First-principles data

SevenNet-0 (machine-learned potential) gives SrMg₃SnN₄ in Cm (+0.75% equibiaxial strain in (001)) a strain energy of 0.774 meV atom⁻¹ and a mean in-plane normal stress in the tension-positive convention of 1.107 GPa.

rigid-ion Morse (force field) predicts that ilmenite ZnSnO₃ (uniaxial strain ε = +2.4% along [0001]) has a strain energy of 3.941 meV atom⁻¹ and a longitudinal stress in uniaxial tension (+) or compression (−) of 4.643 GPa.

PET-MAD-S 1.6 (machine-learned potential) gives K2CaH3F in Immm (-0.5% biaxial strain in the (001) plane) a strain energy of 0.230 meV atom⁻¹ and a mean in-plane normal stress in the tension-positive convention of -0.371 GPa.

PBEsol gives Na₂PbSnCl₆ in R3 (uniaxial strain ε = -2% along [0001]) a strain energy of 0.448 meV atom⁻¹ and a longitudinal stress in uniaxial tension (+) or compression (−) of -0.254 GPa.

PET-MAD-S 1.6 (machine-learned potential) predicts that Ti3Pt4 in I4/mmm (+1.6% uniaxial strain along [100], other dimensions held) has a strain energy of 2.290 meV atom⁻¹ and a longitudinal stress in uniaxial tension (+) or compression (−) of 2.748 GPa.

SevenNet-l3i5+D3(BJ) (machine-learned potential) gives CdHgSeTe in R3m (+2% equibiaxial strain in (0001)) a strain energy of 5.517 meV atom⁻¹ and a mean in-plane normal stress in the tension-positive convention of 1.373 GPa.

PBEsol predicts that CdHgSe₂ in Cm (+0.75% equibiaxial strain in (001)) has a strain energy of 0.547 meV atom⁻¹ and a mean in-plane normal stress in the tension-positive convention of 0.416 GPa.

WC gives antifluorite K₂Te (uniaxial strain ε = +1.5% along [001]) a strain energy of 0.616 meV atom⁻¹ and a longitudinal stress in uniaxial tension (+) or compression (−) of 0.297 GPa.